DFT results

## Zr2AgAl (I4/mmm), on the lattice of Zr2ZnAl
GGA-PBEsol results
remark: doubtful
c-axis resistivity–mean free path product: 16.52 10⁻¹⁶ Ω m²

## trigonal TaNi2P2 (P-3m1)
r²SCAN+rVV10 results
c-axis resistivity–mean free path product: 8.498 10⁻¹⁶ Ω m²

## rhombohedral LaAuSi2 (R-3m), on the lattice of LaRhSi2
r²SCAN results
c-axis resistivity–mean free path product: 89.34 10⁻¹⁶ Ω m²

## tetragonal InBSb2 (P-4m2), +0.8% uniaxial strain along [001]
GGA-PBEsol results
c-axis resistivity–mean free path product: 96.39 10⁻¹⁶ Ω m²
elastic strain energy: 0.397 meV/atom
uniaxial tensile stress (negative in compression): 0.601 GPa

## BaCdGe (P63/mmc), on the lattice of BaAuGe
GGA-PBEsol results
c-axis resistivity–mean free path product: 85.52 10⁻¹⁶ Ω m²

## tetragonal Y3ZnCu2 (P4/mmm)
r²SCAN results
c-axis resistivity–mean free path product: 16.02 10⁻¹⁶ Ω m²

## tetragonal HfIrRh2 (P4/mmm)
r²SCAN results
c-axis resistivity–mean free path product: 6.859 10⁻¹⁶ Ω m²

## CdCuZn2 (P4/mmm), on the lattice of AgCuZn2
GGA-PBEsol results
c-axis resistivity–mean free path product: 12.44 10⁻¹⁶ Ω m²

## tetragonal WAgGa2 (P4/mmm)
GGA-PBEsol results
c-axis resistivity–mean free path product: 12.17 10⁻¹⁶ Ω m²

## tetragonal BaLa2Cd (P4mm)
r²SCAN results
c-axis resistivity–mean free path product: 25.45 10⁻¹⁶ Ω m²

## MgLaAgAu (R3m)
r²SCAN results
remark: doubtful
c-axis resistivity–mean free path product: 19.60 10⁻¹⁶ Ω m²

## tetragonal AgPd (I41/amd)
GGA-PBEsol results
c-axis resistivity–mean free path product: 18.41 10⁻¹⁶ Ω m²